Calculated properties

When a surface Al atom (bonded to 6 Ni and 3 Al, and to O of the adsorbate; 0.2 Å above the adsorbate-free surface's top heavy atom) beside intact adsorbed MoOCl4 on bare, unpassivated (110) NiAl (adsorbate coverage of 1.08 per nm²) is calculated with PBEsol ΔSCF on r2SCAN+rVV10 geometries (remark: its lab check passed, but had no case like this; may be in another magnetic state; at best metastable, as a reacted form is lower), the ΔBE(Al 2p3/2) vs. the substrate peak is 0.32 eV.

When the reaction CH3CHCHC* → CH3CCHC* + H* on Al-terminated θ-CuAl2(001) is calculated with harmonic transition-state theory on optB88-vdW//rev-vdW-DF2 (remark: the same calculation in rev-vdW-DF2 missed its lab check on barriers), the 200 °C forward rate constant, log10(k/s⁻¹) is 0.7, the 300 °C forward rate constant, log10(k/s⁻¹) is 2.9 and the 400 °C forward rate constant, log10(k/s⁻¹) is 4.4.

We ran binary-encounter-Bethe (BEB) theory on Hartree-Fock orbitals with an ωB97M-V threshold on gaseous Hf(NH2)2 (name: diamidohafnium) (remark: not checked against measurements; Hartree-Fock's electronic state may differ from DFT's; the spin-orbit correction may lower a closed shell slightly too much) and found that its total electron-impact ionization cross section Q_ion(50 eV) is 10.6 Å², its total electron-impact ionization cross section Q_ion(70 eV) is 10.7 Å², its total electron-impact ionization cross section Q_ion(100 eV) is 10.1 Å², its total electron-impact ionization cross section Q_ion(200 eV) is 7.85 Å², its total electron-impact ionization cross section Q_ion(500 eV) is 4.56 Å² and its total electron-impact ionization cross section Q_ion(1000 eV) is 2.75 Å².

When CH3-covered Si-terminated tetragonal MoSi2(112) (surface cell area 1.24 nm²) is calculated with optB88-vdW//rev-vdW-DF2 (remark: not checked against measurements; the surface itself rearranges), the mean adsorption energy (per adsorbate, negative for favorable adsorption) at a surface density of 6.5 nm⁻² is -2.42 eV, the mean adsorption energy (per adsorbate, negative for favorable adsorption) at a surface density of 8.1 nm⁻² is -2.23 eV, the mean adsorption energy (per adsorbate, negative for favorable adsorption) at a surface density of 9.7 nm⁻² is -2.07 eV, the mean adsorption energy (per adsorbate, negative for favorable adsorption) at a surface density of 10.5 nm⁻² is -1.96 eV and the mean adsorption energy (per adsorbate, negative for favorable adsorption) at a surface density of 12.9 nm⁻² is -1.42 eV.

When an isolated system of one neutral titanium atom and one neutral nickel atom (b = 0 trajectory on the lowest electronic state found, as a function of relative translational energy) is calculated with scalar-relativistic LDA (remark: not checked against measurements), the closest-approach distance at 1000 eV is 0.511 Å and the closest-approach distance at 3000 eV is 0.3487 Å.

When gaseous SbCl2(NH2) is calculated with PBE0-D3(BJ), the shortest Sb-Cl bond length (center to ligand) is 2.340 Å, the longest antimony-chlorine distance from centre to ligand is 2.368 Å, the distance from the central Sb to the ligand N atom is 1.997 Å, the intrinsic atomic orbital charge on the central Sb is 1.12 e and the QTAIM charge on the central Sb is 1.62 e.

When Mo substituting for Si at the coincidence interface of tetragonal MoSi2(110) with Ti(0001) (one antisite defect in every 0.71 nm², 4:9 surface cells coincident, 0.1° twist, Ti lattice strained by 2.8% and 2.5%) is calculated with RPBE (remark: not checked against measurements; an idealized interface, with no sites tried inside the Ti; a lower, rearranged form isn't counted), the lowest segregation energy, referenced to a substitutional site in bulk MoSi2 (negative values favour segregation) is -2.13 eV.

When the reaction WO2Br2* → WOBr2* + O* on W(110) is calculated with r2SCAN+rVV10//rev-vdW-DF2 (remark: the same calculation in rev-vdW-DF2 missed its lab check; a bond is so stretched that an adsorbate may be little more than its pieces; the barrier may be far too high, as the path may not begin at the reactant's lowest pose; no saddle, as the path falls straight to the products; further bonds break past the saddle), the E_max(proposed path) − E(adsorbed reactant) is 0.51 eV.

When antipolar orthorhombic (Pbca) Hf0.5Zr0.5O2 where Si occupies 6.25% of the cation sites and uncompensated vacancies occupy 3.12% of the O sites (relaxed lattice parameters and positions (zero stress), one Hf15Zr15Si2O62 SQS, no configurational averaging) is calculated with r2SCAN+rVV10 (remark: not checked against measurements), the smallest pseudocubic lattice constant is 5.002 Å, the intermediate pseudocubic lattice parameter is 5.062 Å and the longest pseudocubic lattice constant is 5.217 Å.

When MoCl5 adsorbed on a full inhibitor layer of bis(dimethylamino)dimethylsilane (bound by SiMe2(NMe2)2 → SiC6H17N2* + ½ H2; 1.2 per nm²), less one molecule per cell, on bare Pt(111) (1.67 nm² cell) is calculated with r2SCAN+rVV10 (remark: not checked against measurements), the E_ads of the molecule (negative = bound) is -3.62 eV.

We ran rev-vdW-DF2 on Ga in place of one Ir atom in the top plane of the Ir(100) surface (remark: the real surface reconstructs, unlike this one) and found that its height of Ga relative to the top atomic plane of the clean surface is 0.26 Å, its off-center displacement of Ga is 0.26 Å, its Ga–Ir nearest-neighbour distance is 2.76 Å, its partial charge on Ga from Bader analysis is 0.54 e and its largest shift in a host atom's position is 0.03 Å.

We ran HSE06 (partly with r2SCAN force constants) + T-matrix and Boltzmann transport on the P interstitial in sapphire (aluminum(III) oxide) (+3 charge state, 1 × 10²⁰ defects per cm³, excluding scattering by free carriers, isotropic average) (remark: the same calculation in r2SCAN missed its lab check on dopants that give free carriers; the defect's scattering is probably a little low) and found that its κ_lat(200 K) is 42.6 W m⁻¹ K⁻¹, its κ_lat(400 K) is 19.7 W m⁻¹ K⁻¹ and its κ_lat(600 K) is 13.7 W m⁻¹ K⁻¹.

When Al(CH3)3 adsorbed on Al-terminated RuAl(100) precovered with 2.5 acac per nm² (1.61 nm² cell, acac: acetylacetonate) is calculated with rev-vdW-DF2, the net charge of the adsorbed species by Bader analysis is -0.02 e, the work function shift upon adsorption is 0.39 eV and the largest harmonic frequency of the adsorbed species is 2986 cm⁻¹.

We ran HSE06 on interstitial Ru in monoclinic HfO2 in P21/c (charge +1, spin 1/2, about Ci symmetry, nucleus: O with 4 Hf at 2.15 to 2.28 Å, 2.67 Å from the atom with the most spin, mean of 2 alike) and found that its ¹⁷O Fermi contact term is -43.5 MHz, its anisotropic ¹⁷O hyperfine coupling constant b (A∥ = a + 2b) is -7.91 MHz, its site spin magnetisation (Voronoi-cell integration) is 0.059 electrons, its s-orbital spin population in the atom's PAW sphere is 0.005 electrons and its local p-channel spin population (PAW-sphere projection) is 0.038 electrons.

We ran ωB97X-D3(BJ) on the gas-phase silylation Ir(acac)(CO)2 + SiH4 → Ir(SiH3)(CO)2 + Hacac (Hacac: acetylacetone (enol), acac: acetylacetonate) and found that its S(TS) − ΣS(isolated starting reactants) at 298 K and 1 bar for step 2 of 2 on the singlet path is -119.3 J/(mol K) and its ΔZPVE (TS minus isolated reactants, singlet PES, step 2 of 2) is -5.1 kJ/mol.

When a surface Ga atom (bonded to 5 O; 4.3 Å below the adsorbate-free surface's top heavy atom) beside intact adsorbed SiF4 on amorphous InGaZnO4 bearing 6.9 OH groups per square nanometer (adsorbate coverage of 0.86 per nm²) is calculated with r2SCAN+rVV10 (remark: one small patch, and a learned potential made the glass; the surface is metastable, as it has a lower form; a bond of the surface opens), the d_min(Ga–O) is 1.85 Å and the max. Ga-O bond distance is 2.07 Å.

When a Zn atom (bonded to 4 O; to 5 O without the defect; 3.15 Å from the defect) at an O vacancy holding one H (charge -1; as H on metal; the missing O was bonded to 3 Ga; nearest metals Ga at 1.9 Å, Ga at 1.9 Å, Ga at 2.3 Å, Zn at 3.2 Å and Ga at 3.3 Å) in amorphous oxide of Ga and Zn in the atomic ratio 2:1 is calculated with HSE06 on r2SCAN geometries (remark: such values missed their lab check; a learned potential made the glass; metals trap two of the electrons, and in HSE06 such forms are almost never as stable as charge +1), the ⁶⁷Zn quadrupolar coupling constant C_Q is -23.0 MHz.

We ran rev-vdW-DF2 on the reaction CH3F* → CH3* + F* on Si-terminated NbSi2(10-12) (remark: a structure isn't fully relaxed) and found that its C-F separation at the saddle point for the dissociating bond is 1.92 Å, its rigid-slab imaginary frequency at the first-order saddle point, given as a positive number is 306 cm⁻¹, its net Bader charge of the adsorbate at the transition state is -0.48 e and its ZPE correction to E_a,fwd is -0.11 eV.

We ran r2SCAN+rVV10 on the etch step (*Ge)2(*GeH)GeH + HF(g) + H2O(g) → (*Ge)2(*GeH)GeF + H2(g) + H2O(g) (HF replacing H, with H2O as the proton's relay) on H/Ge(100)-(2×1) with H-Ge-Ge-H dimers (1.28 nm² surface cell) and found that its r(Ge–F) (newly formed bond, product) is 1.77 Å.

We ran r2SCAN on the 3C polytype of SiC (F-43m) with gallium substituting for 3.7% of the carbon at a dopant density of 1.8×10²¹ cm⁻³ (neutral dopants on a regular lattice, r2SCAN cell of the dopant-free crystal) (remark: not checked against measurements) and found that its average relative lattice constant change expected on relaxing the supercell is 1.017 %, its (Δa/a)/N_dopant is 5.68 Å³ and its calculated strain-only band gap change ΔE_g on doping is 0.020 eV.

We ran PBEsol on HSE06 geometries on the Ge–N complex (Ge_Si–N_O) in low quartz (silicon(IV) oxide) (charge 0, spin 1/2, about C1 symmetry, nucleus: Ge with 3 O at 1.73 Å and 1 N at 1.80 Å, part of the defect, 1.8 Å from the atom with the most spin) and found that its ⁷³Ge quadrupolar coupling constant is 21.0 MHz and its site spin magnetisation (Voronoi-cell integration) is 0.003 electrons.

We ran r2SCAN+rVV10 on the reaction 1/2 Br2(g) → Br(surface) on clean Cu(100) surface after uptake of 1.0 Br atoms/nm² (1.01 nm² surface cell) (remark: this method missed its lab check) and found that its coverage-averaged reaction energy, 0 → this coverage is -2.37 eV.

When the aqueous equilibrium [MoO4]²⁻ + C6H8O7 ⇌ [MoO2(C6H5O7)(OH)]²⁻ + H2O (ligand, in any protonation state: citrate) is calculated with ωB97M-V/SMD//B3LYP-D4 with 12 explicit outer waters (remark: not checked against measurements, and ωB97M-V/SMD's mean absolute error on binding constants is 1.8 log units), the log K at 25 °C is 7.0 and the standard Gibbs energy of reaction (Δ_rG°) at 25 °C is -40.0 kJ/mol.

We ran DD-r2SCAN on Li on Be's site in wurtzite BeO in P63mc (in its lowest form at each charge) (remark: not checked against measurements) and found that its lowest principal value of the force dipole tensor at defect charge q = 0 (positive when it dilates the crystal) is 4.3 eV, its P_2 (q = 0), elastic dipole tensor eigenvalue with P_1 ≤ P_2 ≤ P_3 (positive for expansion) is 10.7 eV and its P_1 in the 0 charge state (elastic dipole principal values ordered P_1 ≥ P_2 ≥ P_3, positive for dilatation of the crystal) is 10.7 eV.